Calculated properties

With revPBE+D3(BJ), we obtain for a 2D sheet of Bi1 Sb1 Se1 Te2 an electron affinity of 4.50 eV. With PBE, we obtain for a (110)-oriented film of sodium mercury oxide (Na2HgO2) (thickness ~7 Å, Pb replacing the outermost Hg atoms) a mean distance to the nearest neighbour of 2.206 Å, a height between the outermost atoms of 7.265 Å and a distance from a replaced site to the nearest atom of the rest of the film of 2.141 Å.